* N_O point defect close to the interface of amorphous SiO₂ on amorphous InGaZnO₄, at a depth of 3.0 Å in amorphous InGaZnO₄ from interface 1, with 1 Ga, 1 In and 2 Zn nearest neighbors: TASK (remark: one site in one model; a metastable level in HSE06; includes a wider rearrangement of the stack; not converged with the cell's size; an unsure charge correction; its depth differs with its charge; the same calculation in HSE06 missed its lab check) Et − Ev (+3/+2), a-InGaZnO₄ 1.43 eV